[PET-OMat-S (machine-learned potential)] cubic Sc4Rh4TeS3 (P-43m): transverse sound velocity v_t of the polycrystalline aggregate = 2.372 km/s, Θ_D (elastic) = 301.3 K
[PBEsol] orthorhombic SrCaHgF6 (Imm2): transverse sound velocity v_t of the polycrystalline aggregate = 2.223 km/s, Θ_D (elastic) = 305.5 K
[PBEsol] CsRb4ICl4 (Imm2): transverse sound velocity v_t of the polycrystalline aggregate = 1.494 km/s, Θ_D (elastic) = 146.2 K
[PBEsol] monoclinic SrTiF5 (C2/c): transverse sound velocity v_t of the polycrystalline aggregate = 2.688 km/s, Θ_D (elastic) = 354.1 K
[PBEsol] orthorhombic AcLuS3 (Cmcm): transverse sound velocity v_t of the polycrystalline aggregate = 2.385 km/s, Θ_D (elastic) = 274.8 K
[PET-MAD-S 1.6 (machine-learned potential)] orthorhombic Hf2TiRu3Al6 (Imm2): transverse sound velocity v_t of the polycrystalline aggregate = 2.555 km/s, Θ_D (elastic) = 344.8 K
[PET-OMat-S (machine-learned potential)] tetragonal Fe3RuCu2Al6 (I4mm): transverse sound velocity v_t of the polycrystalline aggregate = 3.715 km/s, Θ_D (elastic) = 528.8 K
[SevenNet-0 (machine-learned potential)] trigonal ZrTi5O3 (P31m): transverse sound velocity v_t of the polycrystalline aggregate = 3.537 km/s, Θ_D (elastic) = 504.9 K
[PET-OMAD-S (machine-learned potential)] monoclinic Cd4Hg2S3TeSe2 (Cm): transverse sound velocity v_t of the polycrystalline aggregate = 1.544 km/s, Θ_D (elastic) = 171.7 K
[PET-MAD-S 1.6 (machine-learned potential)] monoclinic CaIn2SiGe (C2/m): transverse sound velocity v_t of the polycrystalline aggregate = 2.436 km/s, Θ_D (elastic) = 276.0 K
[PET-OMat-S (machine-learned potential)] tetragonal Nb2CoRh5 (I4/mmm): transverse sound velocity v_t of the polycrystalline aggregate = 3.513 km/s, Θ_D (elastic) = 477.0 K
[PBEsol] monoclinic Mg2ZrSO3 (Cm): transverse sound velocity v_t of the polycrystalline aggregate = 3.662 km/s, Θ_D (elastic) = 495.4 K
[PBEsol] triclinic Hg2ZnCd3Se6 (P1): transverse sound velocity v_t of the polycrystalline aggregate = 1.589 km/s, Θ_D (elastic) = 176.9 K
[HSE06] orthorhombic HfCuGaAl (Pmmm): transverse sound velocity v_t of the polycrystalline aggregate = 2.936 km/s, Θ_D (elastic) = 384.6 K
[MACE-MPA-0+D3(BJ) (machine-learned potential)] tetragonal Hf2SnGeO8 (I-4m2): transverse sound velocity v_t of the polycrystalline aggregate = 2.772 km/s, Θ_D (elastic) = 400.7 K
[PBEsol] tetragonal MnFeAl (P4/nmm): transverse sound velocity v_t of the polycrystalline aggregate = 4.096 km/s, Θ_D (elastic) = 601.0 K
[PET-OMAD-S (machine-learned potential)] cubic Ti4Ir3RhSb4 (P-43m): transverse sound velocity v_t of the polycrystalline aggregate = 2.145 km/s, Θ_D (elastic) = 269.8 K
[MACE-MPA-0 (machine-learned potential)] monoclinic CsK2Tl3I6 (Cm): transverse sound velocity v_t of the polycrystalline aggregate = 1.050 km/s, Θ_D (elastic) = 95.63 K
[PET-MAD-S 1.6 (machine-learned potential)] monoclinic Fr2Na3I2Cl3 (Cm): transverse sound velocity v_t of the polycrystalline aggregate = 1.162 km/s, Θ_D (elastic) = 116.8 K
[SevenNet-0 (machine-learned potential)] orthorhombic Al4PAsSb2 (Amm2): transverse sound velocity v_t of the polycrystalline aggregate = 2.469 km/s, Θ_D (elastic) = 279.8 K
[PET-OMat-S (machine-learned potential)] monoclinic Y4ZrTa3As4 (C2/m): transverse sound velocity v_t of the polycrystalline aggregate = 2.586 km/s, Θ_D (elastic) = 310.9 K
[PBEsol] monoclinic BaSr2CaTe4 (P2/m): transverse sound velocity v_t of the polycrystalline aggregate = 2.066 km/s, Θ_D (elastic) = 206.2 K
[PBEsol] orthorhombic Rb2FeIr3As4 (C222): transverse sound velocity v_t of the polycrystalline aggregate = 2.053 km/s, Θ_D (elastic) = 242.9 K
[PBEsol] monoclinic Sr2Ca2Zn2BiAs3 (Cm): transverse sound velocity v_t of the polycrystalline aggregate = 2.397 km/s, Θ_D (elastic) = 267.7 K
[MACE-MPA-0 (machine-learned potential)] tetragonal HfTi3Mo2Pt2 (I4mm): transverse sound velocity v_t of the polycrystalline aggregate = 2.295 km/s, Θ_D (elastic) = 302.1 K
[PBEsol] orthorhombic Ta2SiC (Immm): transverse sound velocity v_t of the polycrystalline aggregate = 2.986 km/s, Θ_D (elastic) = 407.4 K
[PBEsol] monoclinic CaNa2SiSTe3 (Cm): transverse sound velocity v_t of the polycrystalline aggregate = 1.385 km/s, Θ_D (elastic) = 153.9 K
[PBEsol] rhombohedral Zr2VGa3 (R-3m): transverse sound velocity v_t of the polycrystalline aggregate = 3.355 km/s, Θ_D (elastic) = 434.2 K
[SevenNet-l3i5 (machine-learned potential)] orthorhombic AlIn3AsBi3 (Pmm2): transverse sound velocity v_t of the polycrystalline aggregate = 1.388 km/s, Θ_D (elastic) = 141.4 K
[PBEsol] tetragonal K3RbMg4Bi4 (I4mm): transverse sound velocity v_t of the polycrystalline aggregate = 1.667 km/s, Θ_D (elastic) = 170.6 K
[PBEsol] monoclinic Au2In2TeSe3 (C2): transverse sound velocity v_t of the polycrystalline aggregate = 1.245 km/s, Θ_D (elastic) = 138.2 K
[PBEsol] triclinic BeInAlTeSe3 (P1): transverse sound velocity v_t of the polycrystalline aggregate = 2.193 km/s, Θ_D (elastic) = 247.6 K